DFT results

Q: What does RPBE give for the (001) facet of ThCr2Si2-type SrPd2Sb2?
A: The adsorption energy of H by RPBE is 0.13 eV, the adsorption energy of CO by RPBE is -0.49 eV and the adsorption energy of H less that of CO by RPBE is 0.62 eV.

Q: What does RPBE give for the (111) surface of Ag27In4P in Pm-3m (slab: large)?
A: The adsorption energy of H by RPBE is -0.26 eV, the adsorption energy of Cl by RPBE is -0.74 eV and the adsorption energy of H less that of Cl by RPBE is 0.49 eV.

Q: What does RPBE give for the (122) facet of orthorhombic Mn3CuAl3Si in Amm2 (slab: large)?
A: The adsorption energy of H by RPBE is -0.40 eV, the adsorption energy of N by RPBE is -0.38 eV and the adsorption energy of H less that of N by RPBE is -0.02 eV.

Q: What does RPBE give for the (100) facet of cubic Th4CN3 in Pm-3m?
A: The adsorption energy of H by RPBE is -0.30 eV.

Task: estimate the RPBE result for the (103) facet of tetragonal LaNi2Si2 in I4/mmm.
Answer: adsorption energy of H by RPBE -0.35 eV, adsorption energy of N by RPBE -0.86 eV and adsorption energy of H less that of N by RPBE 0.50 eV

Q: What does RPBE give for the (111) facet of cubic Mg8IrAu7Sn8 in F-43m?
A: The adsorption energy of H by RPBE is 0.07 eV, the adsorption energy of S by RPBE is -1.10 eV and the adsorption energy of H less that of S by RPBE is 1.16 eV.

Q: What does RPBE give for the (10-1) facet of monoclinic Nb5SbSe3 in Cm?
A: The adsorption energy of H by RPBE is 0.07 eV.

Q: What does RPBE give for the (110) facet of cubic Co3CuGa4 in Im-3m?
A: The adsorption energy of H by RPBE is -0.15 eV.

Task: estimate the RPBE result for the (010) facet of orthorhombic TaRh6Zn5 in Cmmm.
Answer: adsorption energy of H by RPBE -0.41 eV, adsorption energy of S by RPBE -1.00 eV and adsorption energy of H less that of S by RPBE 0.59 eV

Task: estimate the RPBE result for the (001) facet of tetragonal Li2MgO2 in P42/nmc (remark: relaxed again to a volume 8% larger than its try's).
Answer: adsorption energy of H by RPBE 1.31 eV

Task: estimate the RPBE result for the (11-21) facet of hexagonal MnCuGe in P-62m (slab: large).
Answer: adsorption energy of H by RPBE -0.31 eV

Q: What does RPBE give for the (10-14) surface of ScTaC2 in R-3m (slab: large)?
A: The adsorption energy of H by RPBE is -0.61 eV.

Task: estimate the RPBE result for the (102) facet of orthorhombic ordered HfGe1.5Si0.5 in Amm2.
Answer: adsorption energy of H by RPBE 0.06 eV

Task: estimate the RPBE result for the (010) facet of orthorhombic Cu2NiSn in Pmn21.
Answer: adsorption energy of H by RPBE -0.25 eV

Task: estimate the RPBE result for hexagonal Pd6Ge2Te in P-62m (remark: −0.33 eV on another face).
Answer: adsorption energy of H by RPBE 0.00 eV

Q: What does RPBE give for the (10-10) facet of hexagonal NiSn in P63/mmc (slab: large)?
A: The adsorption energy of H by RPBE is -0.37 eV.